- amorphous SiO$_{2}$ with 4.1 OH groups/nm², C atom (in C7H8OSi; bonded to 2 C and Si) of the adsorbed product of the step O-H* + O-SiPh(OMe)2* → (O)2SiPh(OMe)* + MeOH (earlier: SiPh(OMe)3 binds at O-H and loses OMe as MeOH), coverage 0.69 per nm²: PBEsol ΔSCF on r2SCAN+rVV10 geometries (remark: its lab check passed, but had no case like this; one small patch, and a learned potential made the glass; the surface is metastable, as it has a lower form; the product may have lower forms) C 1s binding energy (referenced to the vacuum level of the adsorbate-free surface, calibrated to one measured line) 290.06 eV
- adsorbate-free Ru(0001), C atom (bonded to 2 O and C) of intact adsorbed EtCOOH, coverage 0.99 per nm²: r2SCAN ΔSCF on r2SCAN+rVV10 geometries (remark: its lab check passed, but had no case like this) C 1s BE (vs. E$_{F}$, one-point calibration to experiment) 287.54 eV